1. scheelite CaWO4(001)/kesterite Cu2ZnSnS4(001) junction, lattice match 2: r2SCAN+rVV10 work of separation 0.698 J/m², shortest distance across 2.08 Å, interface dipole -0.536 eV
2. hexagonal NbN(10-10)/rock-salt KH(100) junction, lattice match 2: r2SCAN+rVV10 (remark: this method failed a lab check: work of separation) work of separation 0.368 J/m²
3. rock-salt MgO(100)/tetragonal CaO2(001) junction: r2SCAN+rVV10 work of separation 0.467 J/m², shortest distance across 2.67 Å, interface dipole -0.106 eV
4. I4/m Ti5Se4(100) on Pmc21 AlGaN2(010) [wurtzite (10-10)]: r2SCAN+rVV10 (remark: this method failed a lab check: work of separation) work of separation 0.779 J/m²
5. orthorhombic YAlO3(100)/tetragonal CuGaS2(110) junction: r2SCAN+rVV10 work of separation 1.37 J/m², shortest distance across 1.90 Å, interface dipole -1.06 eV
6. antifluorite Na2O(111)/hexagonal WSe2(0001) junction: r2SCAN+rVV10 work of separation 0.319 J/m², shortest distance across 3.06 Å, interface dipole -1.04 eV
7. bcc Li(110)/tetragonal W2B(101) junction, lattice match 2: r2SCAN+rVV10 work of separation 2.52 J/m², shortest distance across 2.19 Å, contact potential -1.12 eV
8. P63/mmc Zn(0001) on P-3m1 Ta2C(0001): r2SCAN+rVV10 work of separation 3.52 J/m², shortest distance across 2.62 Å, contact potential -0.670 eV
9. CsCl-type HoHg(110)/tetragonal Hf2Ge(112) junction, lattice match 2: r2SCAN+rVV10 work of separation 2.76 J/m², shortest distance across 2.74 Å, contact potential 0.102 eV
10. hexagonal Ti(0001)/orthorhombic Ta3S2(010) junction: r2SCAN+rVV10 work of separation 2.58 J/m², shortest distance across 2.34 Å, contact potential -0.108 eV
11. zinc-blende ZnTe(110)/cubic Cu3NbS4(110) junction: r2SCAN+rVV10 work of separation 0.537 J/m², shortest distance across 2.40 Å, interface dipole 0.250 eV
12. cubic Ca(111)/hexagonal ScAl3C3(0001) junction: r2SCAN+rVV10 (remark: this method failed a lab check: work of separation) work of separation 1.75 J/m²
13. P4/nmm NaMgAs(101) on Fd-3m Si(110), fit 3: r2SCAN+rVV10 work of separation 0.761 J/m², shortest distance across 2.36 Å, interface dipole -1.87 eV
14. monoclinic HfTe3(10-1)/SiC(110) (F-43m) junction, lattice match 2: r2SCAN+rVV10 (remark: this method failed a lab check: work of separation) work of separation 0.975 J/m²
15. β-WP2(010)/cubic GaSb(100) junction: r2SCAN+rVV10 (remark: this method failed a lab check: work of separation) work of separation 0.911 J/m²
16. SnSe(100) (Pnma)/rhombohedral Al2O3(0001) junction: r2SCAN+rVV10 work of separation 0.745 J/m², shortest distance across 2.44 Å, interface dipole 0.727 eV